Simulation summary

compound	system	functional	remark	result
an O vacancy near the interface of SiO2 on 4H-SiC(1-100)	4.6 Å into the amorphous SiO2 from interface 2, at a site bonded to 2 Si	HISS	one site in one model; not converged with the cell's size; the same calculation in HSE06 missed its lab check	thermodynamic charge-state transition energy (+2/+1) measured from the valence band top of 4H-SiC 2.11 eV
interface-adjacent O vacancy in the Al2O3/4H-SiC(0001) heterostructure	5.4 Å inside the a-Al2O3 layer, measured from interface 1 with the Si-face (0001) of 4H-SiC, site bonded to 3 Al atoms	HSE06 hybrid DFT	one site in one model; a metastable level; includes a wider rearrangement of the stack; a lower structure may be missing; this method missed its lab check	thermodynamic charge-state transition energy (+2/+1) measured from the valence band top of 4H-SiC 1.01 eV; energy of the 4H-SiC CBM above the +2/+1 transition level 2.12 eV; trap energy ET − EV for the +2/+1 transition, with respect to the a-Al2O3 valence band 3.12 eV; energy from the +2/+1 transition level up to the amorphous Al2O3 CBM 2.32 eV